Simulation summary

With harmonic transition-state theory on RPBE//rev-vdW-DF2, we obtain for the elementary step AlF2* + * → AlF* + F* on Mo(111) a log10 of the forward rate constant in s⁻¹ (200 °C) of 8.5, a log10 of the forward rate constant in s⁻¹ (300 °C) of 9.4, a log10 of the forward rate constant in s⁻¹ (400 °C) of 10.0 and a log10 of the backward rate constant in s⁻¹ (300 °C, per site at unit coverages) of 10.9.
With harmonic transition-state theory on RPBE//rev-vdW-DF2, we obtain for the decomposition of SiF3CH3* to CH3* + SiF3* on the Si-terminated (10-11) facet of hexagonal-phase MoSi2 a log10 of the forward rate constant in s⁻¹ (200 °C) of -13.3, a log10 of the forward rate constant in s⁻¹ (300 °C) of -9.0, a log10 of the forward rate constant in s⁻¹ (400 °C) of -6.0, a log10 of the backward rate constant in s⁻¹ (300 °C, per site at unit coverages) of -7.2 and a log10 of the reaction probability per collision from the gas (300 °C) of -25.6.
With harmonic transition-state theory on rev-vdW-DF2, we obtain for the surface reaction MoO2Cl(ads) → MoO2(ads) + Cl(ads) on the Mo/N-terminated (001) plane of β-Mo2N (remark: this method missed its lab check on barriers) a log10 of the forward rate constant in s⁻¹ (200 °C) of 7.7, a log10 of the forward rate constant in s⁻¹ (300 °C) of 8.6, a log10 of the forward rate constant in s⁻¹ (400 °C) of 9.3 and a log10 of the backward rate constant in s⁻¹ (300 °C, per site at unit coverages) of 5.0.
Calculations on formation of cyclo[CCH2CH2CHCHCHCH2CH]* and H* from cyclo[CH2CH2CHCHCH2CHCHCH]* on the IrAl(110) facet with Al/Ir termination with harmonic transition-state theory on r2SCAN+rVV10//rev-vdW-DF2 (remark: the same calculation in rev-vdW-DF2 missed its lab check on barriers) yield a log10 of the forward rate constant in s⁻¹ (200 °C) of 10.5, a log10 of the forward rate constant in s⁻¹ (300 °C) of 10.9, a log10 of the forward rate constant in s⁻¹ (400 °C) of 11.2 and a log10 of the backward rate constant in s⁻¹ (300 °C, per site at unit coverages) of 6.3.
Calculations on the reaction OH* → H* + O* on Ir(111) precovered with 9.7 O per nm² (1.03 nm² cell) with harmonic transition-state theory on r2SCAN+rVV10//rev-vdW-DF2 (remark: the same calculation in rev-vdW-DF2 missed its lab check on clean surfaces' barriers; the layer rearranges into a higher form than its reference, and a lower one may exist; the barrier may be too high, as the path starts above the reactants' lowest state; the search may have missed a lower arrangement of the layer) yield a log10 of the forward rate constant in s⁻¹ (200 °C) of -5.3, a log10 of the forward rate constant in s⁻¹ (300 °C) of -2.2, a log10 of the forward rate constant in s⁻¹ (400 °C) of -0.1 and a log10 of the backward rate constant in s⁻¹ (300 °C, per site at unit coverages) of 4.4.
With harmonic transition-state theory on RPBE//rev-vdW-DF2, we obtain for the reaction cyclo[CH2CH2CH2CH2CH2CH]* → cyclo[CH2CH2CH2CH2CHCH]* + H* on Al-terminated γ-TiAl(110) a log10 of the forward rate constant in s⁻¹ (200 °C) of 0.7, a log10 of the forward rate constant in s⁻¹ (300 °C) of 2.9, a log10 of the forward rate constant in s⁻¹ (400 °C) of 4.4 and a log10 of the backward rate constant in s⁻¹ (300 °C, per site at unit coverages) of 1.2.
Calculations on CH2CNC* → CH2C* + CN* on Rh(111) with harmonic transition-state theory on optB88-vdW//rev-vdW-DF2 (remark: the same calculation in rev-vdW-DF2 missed its lab check on barriers) yield a log10 of the forward rate constant in s⁻¹ (200 °C) of 8.0, a log10 of the forward rate constant in s⁻¹ (300 °C) of 8.9, a log10 of the forward rate constant in s⁻¹ (400 °C) of 9.6 and a log10 of the backward rate constant in s⁻¹ (300 °C, per site at unit coverages) of 3.5.
With harmonic transition-state theory on RPBE//rev-vdW-DF2, we obtain for Me-amd* + SiH3* formation from SiH3N(C(CH3)(NCH3))(CH3)* on (100)-oriented, Co/Si-terminated CoSi (Me-amd: N,N'-dimethylacetamidinate) (remark: it probably has a faster way to split; only an estimate, as no saddle converged) a log10 of the forward rate constant in s⁻¹ (200 °C) of 10.7, a log10 of the forward rate constant in s⁻¹ (300 °C) of 11.1, a log10 of the forward rate constant in s⁻¹ (400 °C) of 11.3, a log10 of the backward rate constant in s⁻¹ (300 °C, per site at unit coverages) of 5.4 and a log10 of the reaction probability per collision from the gas (300 °C) of -0.9.
With harmonic transition-state theory on optB88-vdW//rev-vdW-DF2, we obtain for the elementary step CH3C(CH)C(CH2)(CH3)O* + * → CH3C(C)C(CH2)(CH3)O* + H* on Ru(0001) (remark: the same calculation in rev-vdW-DF2 missed its lab check on barriers) a log10 of the forward rate constant in s⁻¹ (200 °C) of 12.8, a log10 of the forward rate constant in s⁻¹ (300 °C) of 12.9, a log10 of the forward rate constant in s⁻¹ (400 °C) of 13.0 and a log10 of the backward rate constant in s⁻¹ (300 °C, per site at unit coverages) of 7.5.
With harmonic transition-state theory on RPBE//rev-vdW-DF2, we obtain for PtCl(CO)* decomposition to PtCl* + CO* on an Si-terminated PtSi(011) slab with axes labelled so that b < a < c a log10 of the forward rate constant in s⁻¹ (200 °C) of -1.0, a log10 of the forward rate constant in s⁻¹ (300 °C) of 1.4, a log10 of the forward rate constant in s⁻¹ (400 °C) of 3.2 and a log10 of the backward rate constant in s⁻¹ (300 °C, per site at unit coverages) of 9.0.
Calculations on the splitting of surface-bound HCN into surface-bound CN and H on the Al/Ni-terminated (110) face of NiAl already carrying 7.5 Al(CH3) adsorbates per square nanometer (supercell area of 0.94 nm²) with harmonic transition-state theory on rev-vdW-DF2 (remark: this method missed its lab check on clean surfaces' barriers; an adsorbed state may be short-lived; the barrier may be too high, as the path starts above the reactants' lowest state; the saddle has no imaginary mode on a rigid slab; the layer rearranges into a higher form than its reference, and a lower one may exist; may be too fast, as any rise to the separated fragments isn't counted) yield a log10 of the forward rate constant in s⁻¹ (200 °C) of -6.2, a log10 of the forward rate constant in s⁻¹ (300 °C) of -2.7 and a log10 of the forward rate constant in s⁻¹ (400 °C) of -0.2.
With harmonic transition-state theory on RPBE//rev-vdW-DF2, we obtain for SiCl2N(CH3)2* → SiClN(CH3)2* + Cl* on the Si-terminated tetragonal WSi2(112) surface a log10 of the forward rate constant in s⁻¹ (200 °C) of 10.8, a log10 of the forward rate constant in s⁻¹ (300 °C) of 11.2, a log10 of the forward rate constant in s⁻¹ (400 °C) of 11.4 and a log10 of the backward rate constant in s⁻¹ (300 °C, per site at unit coverages) of 8.1.
With harmonic transition-state theory on RPBE//rev-vdW-DF2, we obtain for TiF2* + H* -> TiF* + HF* on N/Ti-terminated TiN (100) (remark: freeing the products takes more than this barrier; a reactant or product has no intact minimum) a log10 of the forward rate constant in s⁻¹ (200 °C, per site at unit coverages) of -11.3, a log10 of the forward rate constant in s⁻¹ (300 °C, per site at unit coverages) of -7.0 and a log10 of the forward rate constant in s⁻¹ (400 °C, per site at unit coverages) of -4.0.
With harmonic transition-state theory on RPBE//rev-vdW-DF2, we obtain for the reaction SiFI2* → SiI2* + F* on Si-terminated NbSi2(10-12) a log10 of the forward rate constant in s⁻¹ (200 °C) of 6.6, a log10 of the forward rate constant in s⁻¹ (300 °C) of 7.7 and a log10 of the forward rate constant in s⁻¹ (400 °C) of 8.4.
Calculations on the reaction between adsorbed Al(N(CH3)2)2 and adsorbed TaF5 yielding Al(N(CH3)2)2F and TaF4 adsorbates on aluminum-terminated Al3Ta(110) with harmonic transition-state theory on r2SCAN+rVV10//rev-vdW-DF2 (remark: the same calculation in rev-vdW-DF2 missed its lab check on barriers) yield a log10 of the forward rate constant in s⁻¹ (200 °C, per site at unit coverages) of 11.3, a log10 of the forward rate constant in s⁻¹ (300 °C, per site at unit coverages) of 11.5, a log10 of the forward rate constant in s⁻¹ (400 °C, per site at unit coverages) of 11.6 and a log10 of the backward rate constant in s⁻¹ (300 °C, per site at unit coverages) of 3.6.
With harmonic transition-state theory on rev-vdW-DF2, we obtain for the reaction Cu(cyclo[CH2CH2CHCHCH2CHCHCH])(hfac)* → Cu(hfac)* + cyclo[CH2CH2CHCHCH2CHCHCH]* on Cu(111) (hfac: hexafluoroacetylacetonate) (remark: this method missed its lab check on barriers; no saddle, as the path falls straight to the products) a log10 of the forward rate constant in s⁻¹ (200 °C) of 11.7, a log10 of the forward rate constant in s⁻¹ (300 °C) of 11.7, a log10 of the forward rate constant in s⁻¹ (400 °C) of 11.8 and a log10 of the backward rate constant in s⁻¹ (300 °C, per site at unit coverages) of 12.7.
Calculations on CH3C(N)NH(ads) → CH3C(N)N(ads) + H(ads) on CoAl(110) with mixed Al/Co termination with harmonic transition-state theory on RPBE//rev-vdW-DF2 yield a log10 of the forward rate constant in s⁻¹ (200 °C) of 3.7, a log10 of the forward rate constant in s⁻¹ (300 °C) of 5.4, a log10 of the forward rate constant in s⁻¹ (400 °C) of 6.6 and a log10 of the backward rate constant in s⁻¹ (300 °C, per site at unit coverages) of 2.4.
Calculations on cyclo[CH(CH2CH3)CH2CH2CH2CH2]* to cyclo[C(CH2CH3)CH2CH2CH2CH2]* + H* over Ru/Si-terminated CsCl-type RuSi(110) with harmonic transition-state theory on RPBE//rev-vdW-DF2 (remark: the reactant is unbound in this method, so this means little) yield a log10 of the forward rate constant in s⁻¹ (200 °C) of -5.5, a log10 of the forward rate constant in s⁻¹ (300 °C) of -2.4 and a log10 of the forward rate constant in s⁻¹ (400 °C) of -0.2.
Calculations on the reaction Ni(dmap)2* → Ni(CH3N(CH3)CH2C(CH3)O)(dmap)* + H* on Ni-terminated δ-Ni2Si(100) (axes b < a < c) (dmap: 1-dimethylamino-2-propoxide) with harmonic transition-state theory on RPBE//rev-vdW-DF2 (remark: the barrier may be too low, as DFT didn't follow the whole path) yield a log10 of the forward rate constant in s⁻¹ (200 °C) of 1.3, a log10 of the forward rate constant in s⁻¹ (300 °C) of 3.3, a log10 of the forward rate constant in s⁻¹ (400 °C) of 4.8, a log10 of the backward rate constant in s⁻¹ (300 °C, per site at unit coverages) of -0.5 and a log10 of the reaction probability per collision from the gas (300 °C) of -12.6.
With harmonic transition-state theory on rev-vdW-DF2, we obtain for the reaction CH* → C* + H* on Si/Ti-terminated C54-TiSi2(131) (axes a < b < c) (remark: this method missed its lab check on barriers) a log10 of the forward rate constant in s⁻¹ (200 °C) of -1.9, a log10 of the forward rate constant in s⁻¹ (300 °C) of 0.7 and a log10 of the forward rate constant in s⁻¹ (400 °C) of 2.6.
With harmonic transition-state theory on RPBE//rev-vdW-DF2, we obtain for surface decomposition of AlH3* to AlH2* + H* on the Al termination of Al3Ti(110) a log10 of the forward rate constant in s⁻¹ (200 °C) of 9.5, a log10 of the forward rate constant in s⁻¹ (300 °C) of 10.2, a log10 of the forward rate constant in s⁻¹ (400 °C) of 10.6, a log10 of the backward rate constant in s⁻¹ (300 °C, per site at unit coverages) of 10.9 and a log10 of the reaction probability per collision from the gas (300 °C) of 0.0.
Calculations on SiCl_ads + H_ads -> HCl_ads + Si_ads on Mo3Si(110) (Si-terminated) with harmonic transition-state theory on optB88-vdW//rev-vdW-DF2 (remark: the same calculation in rev-vdW-DF2 missed its lab check on barriers; only an estimate, as no saddle converged) yield a log10 of the forward rate constant in s⁻¹ (200 °C, per site at unit coverages) of 2.7, a log10 of the forward rate constant in s⁻¹ (300 °C, per site at unit coverages) of 4.6, a log10 of the forward rate constant in s⁻¹ (400 °C, per site at unit coverages) of 6.0 and a log10 of the backward rate constant in s⁻¹ (300 °C, per site at unit coverages) of 10.0.